Computed values

Formula, Case, Functional, Remark, Decadic logarithm of the uptake rate ratio r(Mo(110))/r(AlN) at 150 °C, Decadic logarithm of the uptake rate ratio r(Mo(110))/r(AlN) at 250 °C, Decadic logarithm of the uptake rate ratio r(Mo(110))/r(AlN) at 350 °C
"bare Mo(110) surface against an AlN(0001) surface with mixed NH2/NH3 termination, three NH2 for every NH3 on the top Al atoms", "initial uptake of tricarbonyl(cycloheptatriene)molybdenum with no inhibitor, 10 Pa precursor partial pressure", transition-state theory on optB88-vdW//r2SCAN+rVV10 (no better than guessing on published processes), "r2SCAN+rVV10 missed its lab check on sticking probabilities; first steps on ideal surfaces, not a film's selectivity; this approach missed its lab check on selectivity; uptake on Mo(110) may be too high", 16.4, 14.2, 12.7